When NaSr5GeSe5 in Cm is calculated with HSE06 hybrid DFT, the calculated band gap is 1.9 eV. We ran HSE06 hybrid DFT on hexagonal LiSnP in P6<sub>3</sub>mc, No. 186 and found that its calculated band gap is 0.5 eV. When cubic Nb<sub>3</sub>Al<sub>2</sub>C in P4<sub>1</sub>32, No. 213 is calculated with r2SCAN meta-GGA, the calculated band gap is 0.0 eV. We ran HSE06 hybrid DFT on monoclinic Hf<sub>10</sub>Ge<sub>9</sub>TeO<sub>40</sub> in C2, No. 5 and found that its calculated band gap is 3.9 eV.